Simulation summary

According to hybrid DFT (HSE06), zinc hexafluorotitanate (space group C2/m, no. 12) (remark: doubtful: it includes the strain energy of another functional's geometry) has a formation energy of -3.21 eV/atom. At the MACE-MPA-0 (machine-learned potential) level, Ga2Al2B2Sb5P (space group C2) shows a formation energy of 0.07 eV/atom. At the DFT (r2SCAN) level, MoNb3Si2Ge2 (space group Pmm2, no. 25) (remark: doubtful: it relaxed to a cell whose proportions differ from the given one's by over 8%) shows a formation energy of -0.23 eV/atom. According to DFT-PBEsol, MoSrAsO6 (space group P312, no. 149) has a formation energy of -2.06 eV/atom. At the optPBE-vdW level, Sn2Ge4SiC (space group Fmm2, no. 42) shows a formation energy of 0.32 eV/atom. According to DFT (LDA), ordered ZnS0.4Se0.2Te0.4 (space group R3m, no. 160) has a formation energy of -0.62 eV/atom. At the DFT (r2SCAN) level, SnInAgSe4 (space group I-4, no. 82) shows a formation energy of -0.49 eV/atom. At the DFT (r2SCAN) level, VTaNbC3 (space group Imm2) shows a formation energy of -0.64 eV/atom. According to WC, Sc2BaSnO6 (space group R3) (remark: doubtful: it includes the strain energy of another functional's geometry) has a formation energy of -2.86 eV/atom. At the r²SCAN+D3(BJ)-ATM+SOC level, CdAg2SiS4 (space group I-42m, no. 121) shows a formation energy of -0.61 eV/atom. According to OFR2, Ti4W2C5Si (space group P3m1, no. 156) (remark: doubtful: it includes the strain energy of another functional's geometry) has a formation energy of -0.31 eV/atom. At the hybrid DFT (HSE06) level, Tl2ZnSiSe4 (space group I-42m, no. 121) shows a formation energy of -0.60 eV/atom. According to N12, In4GaP3As2 (space group R3m) has a formation energy of -0.18 eV/atom. At the hybrid DFT (HSE06) level, NaLa2TaS4O2 (space group P1) (remark: doubtful: it includes the strain energy of another functional's geometry) shows a formation energy of -2.28 eV/atom. At the r²SCAN+D3(BJ) level, NbPt2S3Se3 (space group P3m1) shows a formation energy of -0.64 eV/atom. According to DFT (LDA), InAuHf (space group Cmcm, no. 63) (remark: doubtful: it includes the strain energy of another functional's geometry) has a formation energy of -0.35 eV/atom. According to hybrid DFT (HSE06), Mg2CuZnO4 (space group Pmm2) (remark: doubtful: it includes the strain energy of another functional's geometry) has a formation energy of -1.74 eV/atom. Experimentally, GaCo (Pm-3m) has a formation enthalpy of -71 kJ/mol, or -0.37 eV/atom (B2). At the LAK level, CsCl-type GaCo shows a formation energy of -0.03 eV/atom. As measured, SiS2 (Ibam) has a formation enthalpy of -250.6 kJ/mol (298 K). At the r²SCAN+D3(BJ) level, tetragonal silicon disulfide (space group I-42d, no. 122) shows a formation energy of -0.82 eV/atom. According to GAM, Co3ZrB (space group Pm-3m, no. 221) has a formation energy of -0.22 eV/atom. At the DFT-PBEsol level, Cd3BeSe4 (space group I-42m, no. 121) shows a formation energy of -0.61 eV/atom. According to PET-OMat-S (machine-learned potential), PbSn4S2Se3 (space group Imm2, no. 44) has a formation energy of -0.45 eV/atom. At the LAK level, AlAuS2 (space group I4/mcm, no. 140) (remark: doubtful: it includes the strain energy of another functional's geometry) shows a formation energy of -0.69 eV/atom. At the SOGGA11 level, CaBa2S3 (space group Immm, no. 71) shows a formation energy of -1.88 eV/atom. According to rev-vdW-DF2, GaB4As5 (space group Cm, no. 8) (remark: doubtful: it includes the strain energy of another functional's geometry) has a formation energy of 0.05 eV/atom. According to MACE-MPA-0 (machine-learned potential), Sn3Mg (space group I4/mmm, no. 139) has a formation energy of -0.02 eV/atom. According to DFT-PBEsol, Al5CuY (space group P4/mmm, no. 123) has a formation energy of -0.29 eV/atom. At the PET-MAD-S 1.6 (machine-learned potential) level, RhScLa (space group P4/nmm, no. 129) (remark: doubtful: it relaxed to a cell whose proportions differ from the given one's by over 8%) shows a formation energy of -0.67 eV/atom. According to hybrid DFT (HSE06), ordered CuAl0.5Ga0.5I4 (space group C2, no. 5) has a formation energy of -0.71 eV/atom. Measurements on MgGeO3 (phase not stated) find a formation enthalpy of -1208.3 kJ/mol (298 K). According to DFT (r2SCAN), ilmenite-type magnesium metagermanate has a formation energy of -2.34 eV/atom. At the rev-vdW-DF2 level, Pb4S3O5 (space group P1, no. 1) (remark: doubtful: it includes the strain energy of another functional's geometry) shows a formation energy of -0.55 eV/atom. At the SCAN level, AlGa2BP4 (space group P3m1, no. 156) (remark: doubtful: it includes the strain energy of another functional's geometry) shows a formation energy of -0.32 eV/atom.